crystal  space group  theory  result
Hg3Sb2At2  P-1  r2SCAN+rVV10  first-neighbor distance r(Hg–Sb) 2.70 angstrom; first-neighbor distance r(Hg–At) 2.86 angstrom
NiPdRhS4  Imma  r²SCAN  first-neighbor distance r(Ni–S) 2.28 angstrom; first-neighbor distance r(Pd–S) 2.33 angstrom; first-neighbor distance r(Rh–S) 2.35 angstrom
filled skutterudite SrFe4Sb12  -  r²SCAN  first-neighbor distance r(Fe–Sb) 2.58 angstrom; first-neighbor distance r(Sr–Sb) 3.45 angstrom
Na2Ca3Si6O16  P-1  r²SCAN  first-neighbor distance r(Si–O) 1.58 angstrom; first-neighbor distance r(Na–O) 2.24 angstrom; first-neighbor distance r(Ca–O) 2.27 angstrom
MgPdPtGa  F-43m  r²SCAN  first-neighbor distance r(Mg–Pd) 2.69 angstrom; first-neighbor distance r(Mg–Pt) 2.69 angstrom; first-neighbor distance r(Pd–Ga) 2.69 angstrom
LiCaNpN3  P2_1/m  r²SCAN  first-neighbor distance r(Np–N) 1.98 angstrom; first-neighbor distance r(Li–N) 2.00 angstrom; first-neighbor distance r(Ca–N) 2.36 angstrom
V2Pd3  I4/mmm  r²SCAN  first-neighbor distance r(V–Pd) 2.67 angstrom
BaPb3Ti4O12  Pmm2  r²SCAN  first-neighbor distance r(Ti–O) 1.75 angstrom; first-neighbor distance r(Pb–O) 2.48 angstrom; first-neighbor distance r(Ba–O) 2.76 angstrom
NaTeI4  I-4m2  r2SCAN+rVV10  first-neighbor distance r(Te–I) 2.94 angstrom; first-neighbor distance r(Na–I) 3.09 angstrom
Na3CmV2O8  P2_1/c  r²SCAN  first-neighbor distance r(V–O) 1.67 angstrom; first-neighbor distance r(Na–O) 2.29 angstrom; shortest Cm–O bond length 2.33 angstrom
C3H9NO3S  P212121  r2SCAN+rVV10  first-neighbor distance r(H–N) 1.03 angstrom; first-neighbor distance r(C–H) 1.09 angstrom; first-neighbor distance r(O–S) 1.46 angstrom
Sr3LaPd4  P4/mmm  r²SCAN  first-neighbor distance r(La–Pd) 3.07 angstrom; first-neighbor distance r(Sr–Pd) 3.20 angstrom
CrCl3·6H2O  C2/c  r2SCAN+U+rVV10  first-neighbor distance r(O–H) 0.97 angstrom; first-neighbor distance r(Cr–O) 2.00 angstrom; first-neighbor distance r(H–Cl) 2.12 angstrom; first-neighbor distance r(Cr–Cl) 2.30 angstrom
MgIr2In  Fm-3m  r²SCAN  first-neighbor distance r(Ir–In) 2.73 angstrom; first-neighbor distance r(Mg–Ir) 2.73 angstrom
K4PdO4  I4/m  r²SCAN  first-neighbor distance r(Pd–O) 1.95 angstrom; first-neighbor distance r(K–O) 2.57 angstrom
MoAl4  Cm  r²SCAN  first-neighbor distance r(Mo–Al) 2.53 angstrom; nearest-neighbour Al–Al distance 2.62 angstrom
Zr2Se2S  C2/c  r²SCAN  first-neighbor distance r(Zr–S) 2.51 angstrom; first-neighbor distance r(Zr–Se) 2.69 angstrom
Mg10PtBi4  I4/m  r2SCAN+rVV10  first-neighbor distance r(Mg–Pt) 2.62 angstrom; first-neighbor distance r(Mg–Bi) 2.94 angstrom
Pd2Au2Zn3  C2/m  r²SCAN  first-neighbor distance r(Au–Zn) 2.59 angstrom; first-neighbor distance r(Pd–Zn) 2.64 angstrom
K3LiRhO4  C2/c  r²SCAN  first-neighbor distance r(Li–O) 1.90 angstrom; first-neighbor distance r(Rh–O) 1.90 angstrom; first-neighbor distance r(K–O) 2.66 angstrom
Rb2MgUTe4  P2/m  r2SCAN+rVV10  first-neighbor distance r(Mg–Te) 3.02 angstrom; first-neighbor distance r(U–Te) 3.06 angstrom; first-neighbor distance r(Rb–Te) 3.58 angstrom
Ba6SrIn2  C2/m  r²SCAN  first-neighbor distance r(Ba–In) 3.56 angstrom; first-neighbor distance r(Sr–In) 3.66 angstrom
Ba2CeAcSe4  P2/m  r2SCAN+rVV10  first-neighbor distance r(Ce–Se) 3.07 angstrom; first-neighbor distance r(Ac–Se) 3.13 angstrom; first-neighbor distance r(Ba–Se) 3.24 angstrom
Co2NbGa  P6_3/mmc  r²SCAN  nearest-neighbour Co–Co distance 2.34 angstrom; first-neighbor distance r(Co–Ga) 2.45 angstrom; first-neighbor distance r(Co–Nb) 2.61 angstrom
La2NiGaSe5  Cmc2_1  r²SCAN  first-neighbor distance r(Ni–Se) 2.35 angstrom; first-neighbor distance r(Ga–Se) 2.44 angstrom; first-neighbor distance r(La–Se) 3.01 angstrom
Co6Ni5Ir  Cmmm  r²SCAN  nearest-neighbour Ni–Ni distance 2.40 angstrom; nearest-neighbour Co–Co distance 2.44 angstrom; first-neighbor distance r(Co–Ni) 2.45 angstrom; first-neighbor distance r(Ni–Ir) 2.51 angstrom
K2SrUTe4  P2/m  r2SCAN+rVV10  first-neighbor distance r(U–Te) 3.04 angstrom; first-neighbor distance r(Sr–Te) 3.29 angstrom; first-neighbor distance r(K–Te) 3.43 angstrom
CrFe2Ni2  P-1  r²SCAN  nearest-neighbour Ni–Ni distance 2.48 angstrom; first-neighbor distance r(Fe–Ni) 2.49 angstrom; first-neighbor distance r(Cr–Fe) 2.50 angstrom
Fe2VSe4  Cm  r²SCAN  first-neighbor distance r(Fe–Se) 2.41 angstrom; first-neighbor distance r(V–Se) 2.47 angstrom
Rb2Li3AlO4  Ibam  r²SCAN  first-neighbor distance r(Al–O) 1.78 angstrom; first-neighbor distance r(Li–O) 1.94 angstrom; first-neighbor distance r(Rb–O) 3.06 angstrom
LaMgAg2In2  P-3m1  r²SCAN  first-neighbor distance r(Ag–In) 2.75 angstrom; first-neighbor distance r(Mg–Ag) 3.02 angstrom; first-neighbor distance r(La–In) 3.39 angstrom
Ta4V3Rh  P4/mmm  r²SCAN  first-neighbor distance r(Ta–V) 2.71 angstrom; first-neighbor distance r(Ta–Rh) 2.74 angstrom